Mg2CdN2 (110) surface [I4/mmm, tetragonal], 8.8 Å thick by DFT (r2SCAN) => surface energy σ 0.6 J m⁻²
Sc2ZrN2 (11-20) surface [R-3m, rhombohedral], 6.4 Å thick by PET-OMat-S (machine-learned potential) => surface energy σ 1.7 J m⁻²
TaMoS2Te2 [P3m1, trigonal] by hybrid DFT (HSE06) => largest local magnetic moment (spin contribution) 0.440 Bohr magnetons
CdZn2SSe2 [I-4m2] by DFT (r2SCAN) => atomic volume 23 Å3/atom
Mg2PdO4 [Imma], Ca substituting for Mg (6-fold site), 1 in 16 by vdW-DF-C09 (remark: doubtful: it includes the strain energy of another functional's geometry) => ΔE_sub 0.0 eV
ordered SnS1.5Te0.5 [P1, triclinic], As_Te (site 1 of 2), 1 in every 4 substituted by DFT (r2SCAN) => near-Fermi-level density of states (DOS, window half-width ≈ 0.4 eV) 0.127 states/eV per atom
BaCeN2 [P6_3/mmc, hexagonal], neutral Vac_Ce, 32-atom supercell by DFT (r2SCAN) => net spin magnetization integrated over the cell 3.999 Bohr magnetons, largest local magnetic moment (spin contribution) 0.381 Bohr magnetons
Zr2Ge (100) surface [I4/mmm, tetragonal], 7.8 Å thick by DFT (r2SCAN) => near-Fermi-level density of states (DOS, window half-width ≈ 0.2 eV) 1.141 states/eV per atom
Mg5LaY2 [I4/mmm], neutral Y vacancy, 40-atom cell by hybrid DFT (HSE06) (remark: doubtful: the average over energy may be far from the value at the Fermi level itself, and can even change the other way) => near-Fermi-level density of states (DOS, window half-width ≈ 0.4 eV) 0.581 states/eV per atom
Zr3TaS8 [R-3m], Bi substituting for Ta, 1 in 4 by DFT (LDA) => near-Fermi-level density of states (DOS, window half-width ≈ 0.4 eV) 0.265 states/eV per atom
ScTiIr [P-62m, hexagonal] by DFT (r2SCAN) => near-Fermi-level density of states (DOS, window half-width ≈ 0.2 eV) 1.124 states/eV per atom
InGaSSe [P3m1, trigonal] by r2SCAN+D3(BJ) => theoretical E_gap 1.0 eV